Calculations on an O atom (bonded to 2 In and 1 Zn; 2.76 Å from the defect) at an O vacancy holding one H (charge -1; as H on metal; the missing O was bonded to 2 In and 1 Zn; nearest metals In at 2.0 Å, In at 2.1 Å, Zn at 2.7 Å, Zn at 3.5 Å and In at 3.6 Å) in amorphous InGaZnO4 with a low mass density of 5.53 g cm⁻³ with LAK on r2SCAN geometries (remark: such values missed their lab check; a learned potential made the glass; it may ionize in a larger cell; metals trap two of the electrons, and in HSE06 such forms are almost never as stable as charge +1) yield a quadrupole coupling C_Q of ¹⁷O of 4.15 MHz.